Computed values

| Formula | Space group | System | Theory | Remark | Electron effective mass [m_0] | measured |
|---|---|---|---|---|---|---|
| ZrTiO4 | P-421m | -1% uniaxial strain along [001] | r2SCAN+rVV10 | doubtful | 1.30 | - |
| orthorhombic AgHgSI | Pmma | (001) plane strained biaxially by +2.4%, remaining dimensions unchanged | LDA | - | 0.23 | - |
| tetragonal SnGeS$_4$ | P-42c | - | LDA | - | 0.23 | - |
| triclinic C$_{11}$H$_{12}$FIN$_4$O$_3$ | P1 | under an applied pressure of 2 GPa | vdW-DF3-opt1 | doubtful | 1.65 | - |
| triclinic C$_{10}$H$_{14}$O$_4$Pt | P-1 | under an applied pressure of 1.5 GPa | LDA | - | 2.25 | - |
| wurtzite CdTe | P63mc | +1.5% shear strain between [0001] and [11-20] | SCAN+rVV10 | - | 0.08 | unstrained CdTe (zincblende, F-43m): electron mass 0.11 m_e (300 K) |
| rhombohedral CsRhS$_2$ | R3m | - | rVV10 | - | 0.51 | - |
| wurtzite-stannite Cu2ZnGeS4 | Pmn21 | +1.6% uniaxial strain along [010] | PBEsol | - | 0.13 | - |
| AlBN2 | Pmma | - | r2SCAN+rVV10 | - | 0.49 | - |
| ScAl3S4F4 | P3m1 | - | HSEsol | - | 0.83 | - |
| monoclinic Cd$_5$Be$_3$S$_7$Te | Cm | uniaxial [010] strain of -1% | r2SCAN | - | 0.22 | - |
| cubic platinum pernitride (PtN$_2$) | Pa-3 | - | vdW-DF-cx | - | 0.73 | - |
| C4Te6 | P21/c | - | r2SCAN+D3(BJ) | - | 0.58 | - |
| C14H12O8S4 | P-1 | +1% biaxial strain in the (001) plane | rVV10 | doubtful | 3.17 | - |
| CsOsF6 | R-3m | -0.5% uniaxial strain along [1-100] | OFR2 | doubtful | 5.68 | - |
| triclinic C$_4$H$_8$N$_{10}$S$_8$ | P-1 | - | rVV10 | doubtful | 1.78 | - |
| tetragonal hafnium germanate (HfGeO$_4$) | P-4m2 | - | LDA | - | 0.26 | - |
| trigonal BeCd$_5$S$_6$ | P3m1 | - | HSE06 | - | 0.20 | - |
| cubic LiNbRhTl | F-43m | - | PBEsol | - | 0.34 | - |
| SiN2 | Pa-3 | -1.2% uniaxial strain along [001] | r2SCAN | - | 0.65 | - |
| monoclinic K$_2$LaYO$_4$ | P2/m | - | optB88-vdW | doubtful | 0.74 | - |
| trigonal Ti$_3$Pt$_2$NiSi$_3$ | P3m1 | - | r2SCAN | - | 1.91 | - |
| orthorhombic strontium hafnium sulfide (SrHfS$_3$) | Cmcm | - | EV93 | - | 0.37 | - |
| orthorhombic calcium metaborate (CaB$_2$O$_4$) | Cccm | - | r2SCAN | - | 1.17 | - |